Calculated properties

MACE-MPA-0 (machine-learned potential) gives SnSiO₄ [P2₁] a modulus of rigidity (Hill average) of 16.27 GPa, a modulus of elasticity (Hill average) of 40.12 GPa and a VRH Poisson's ratio of 0.233.

DFT-HSE06 gives a (010)-oriented surface of KNa₂Cl₃ [Immm] (11.8 Å film) a conduction band minimum below the vacuum level of 1.18 eV.

DFT-PBEsol predicts that Mg5CdSe4S2 [Cm] has a V/N of 25.2 Å³ per atom.

PET-OMAD-S+D3(BJ) (machine-learned potential) gives Bi₂In₂As₃Br₃ [Cm] a minimum optical phonon frequency ω_min at the Γ point (imaginary modes negative) of 30.89 cm^-1.

DFT-PBEsol predicts that the (010) surface of InGaAs2 [Cm] (4.1 Å film) has a valence band maximum below the vacuum level of 5.18 eV.

PBE+D3(BJ) gives a two-dimensional structure of Mn₂VSbTe₅ [P3m1] (1 layer) a mean density of states in a window of roughly ±0.2 eV centred on E_F of 0.647 states/eV per atom, a spin polarization near E_F of 57.24 % and a max. atomic spin moment m_s of 4.072 μB.

DFT-PBE predicts that a slab cut parallel to the (111) plane of molybdenum (about 13 Å thick, with Nb for the outermost Mo) has a mean nearest-neighbour (NN) spacing of 2.642 Å, a thickness d from the bottommost to the topmost atom of 11.55 Å and a minimum distance d_min from a substitution site to any atom in the rest of the slab of 2.604 Å.

DFT-PBE gives Bi substituting for Sn in Au5Sn [R32] (1 in 4) (remark: doubtful) a substitution energy of 0.42 eV.

PBEsol+D3(BJ) gives the (0001) surface of ilmenite-type ZnSnO3 [R-3] (18.7 Å film) a valence band maximum below the vacuum level of 6.81 eV.

optB88-vdW gives Hg substituting for In (site 3 of 3) in In3AlO6 [R3] (1 in 12) a total spin moment per cell of 1 μB and a max. atomic spin moment m_s of 0.123 μB.

r2SCAN+SOC gives the (110) surface of HfPdBi [I4mm] (9.6 Å film) a work function φ of 3.97 eV.

PBE+D3 predicts that a (111)-oriented surface of gold [Im3̄m] (8.4 Å film) (remark: doubtful: it includes the strain energy of another functional's geometry) has a surface energy of 1.64 J/m². Experiment gives Au (fcc, Fm-3m) a mean surface energy of 1.4 J/m².

RPBE gives InGaAl₂N₄ [Pm] a calculated width of the largest electronic gap close to E_F of 1.701 eV and a calculated gap between the highest occupied and lowest unoccupied levels of 1.701 eV.

PET-OMat-S (machine-learned potential) predicts that a neutral Ti vacancy in Ba2TiO4 [I4/mmm] (35-atom cell, from the pure elements) has a formation enthalpy of 13.25 eV.

DFT-r2SCAN gives a (010)-oriented surface of sodium telluride [Pnma] (9.6 Å film) (remark: doubtful: it includes the strain energy of another functional's geometry) a surface energy of 0.35 J/m².

DFT-PBEsol gives the neutral vacancy (VCu) in hcp copper (under +2% of biaxial strain in the (0001) plane, 36-atom cell) a mean density of states in a window of roughly ±0.4 eV centred on E_F of 0.312 states/eV per atom.

DFT (LDA) predicts that a neutral Si vacancy defect (VSi) in magnesium metasilicate [R3c] (40-atom cell) has a total spin moment per cell of 4 μB and a max. atomic spin moment m_s of 0.461 μB.

DFT (LDA) predicts that zinc silicon nitride [R3m] has a C13 of 106.9 GPa, a C33 of 403.1 GPa and a C44 of 76.35 GPa.

HSEsol gives a (112̄0)-oriented surface of GeSi₂ [P3m1] (3.9 Å film, hydrogen-capped) a conduction band minimum below the vacuum level of 2.74 eV.

DFT-r2SCAN predicts that rock-salt InN [Fm-3m] has a frequency of the highest optical mode at Γ in the computed cell of 501.7 cm^-1.

DFT-PBE predicts that an Ag dopant on a Zn site (AgZn) in β′-AuZn (1 in 16) has a mean density of states in a window of roughly ±0.4 eV centred on E_F of 0.247 states/eV per atom.

PBE+D3(BJ) gives WMo₂ReS₈ [Pm] a mean interlayer distance of 5.993 Å.

DFT-r2SCAN gives Hf₃NbN₄ [C2/m] a V/N of 11.4 Å³ per atom.

DFT-PBEsol predicts that a (112̄0)-oriented surface of Sn₂SSe [R3̄m] (8.3 Å film) has a surface energy of 0.28 J/m².